Calculated properties

ClCuINa (P3m1, No. 156) was studied in PBEsol, where its volume equals 28.1 Å³/atom.